Computed values

We ran PBEsol on HSE06 geometries on a Ti vacancy in rutile O2Ti (charge -1, spin 1/2, about C1 symmetry, nucleus: Ti with 6 O at 1.80 to 2.24 Å, 2.24 Å from the atom with the most spin) (remark: this charge is never the stable one; the state is in doubt) and found that its A_iso(⁴⁷Ti) is 0.67 MHz, its A_dip(⁴⁷Ti) (A∥ = A_iso + 2A_dip) is -0.43 MHz, its e²qQ/h of ⁴⁷Ti is -37.6 MHz and its ∫(ρ↑ − ρ↓) dV over the atom's Voronoi cell is 0.001 electrons.